Computed values

amorphous Ga-Zn oxide (Ga:Zn = 1:1), O atom (bonded to 1 Ga and 2 Zn; 3.34 Å from the defect) at an O vacancy (charge +2; the missing O was bonded to 4 Zn; nearest metals Zn at 2.3 Å, Zn at 2.5 Å, Zn at 2.7 Å, Zn at 2.7 Å and Ga at 3.3 Å) | LAK on r2SCAN geometries (remark: such values missed their lab check; a learned potential made the glass) | oxygen-17 quadrupolar coupling C_Q: 5.13 MHz
PFO* → PF* + O* on Pt(111) | rev-vdW-DF2 (remark: this method missed its lab check) | transition-state energy relative to the adsorbed reactant: 1.90 eV
In2O3 with an amorphous structure, O atom (bonded to 4 In; 2.74 Å from the defect) at an O vacancy with one H 3.8 Å away (charge -1; as H on metal; the missing O was bonded to 3 In; the metals nearest to the vacant site are In at 1.8 Å, In at 1.9 Å, In at 2.2 Å, In at 3.5 Å and In at 3.5 Å) | r2SCAN (remark: such values missed their lab check; a learned potential made the glass; it may ionize in a larger cell; metals trap two of the electrons, and in HSE06 such forms are almost never as stable as charge +1) | oxygen-17 quadrupolar coupling C_Q: -2.67 MHz | asymmetry parameter η of the electric field gradient tensor: 0.39
otherwise adsorbate-free Si(001)(2×1) whose topmost atomic layer is Ge, reaction BCl* → B* + Cl* (decomposition of an adsorbed fragment; the group's Cl moves to a surface Ge atom that is two bonds from its site) bridging the two atoms of one dimer (Ge and Ge), calculated in a cell of 2.36 square nanometers | r2SCAN+rVV10 (remark: a state with two lone dangling bonds may have a lower, spin-polarized form; the reference surface isn't in its lowest form) | zero-point correction to the reaction energy: -0.01 eV